Calculated properties

r2SCAN+D3(BJ)-ATM gives the point defect B_i^× in orthorhombic Si2 Zr1 (Cmcm) (supercell size: 30 atoms) a density of states within about 0.4 eV of the Fermi level of 0.350 states/eV per atom. DFT-PBEsol predicts that the point defect B_i^× in rhombohedral C1 N1 Nb2 (R-3m) (supercell size: 28 atoms) has a density of states within about 0.4 eV of the Fermi level of 0.370 states/eV per atom.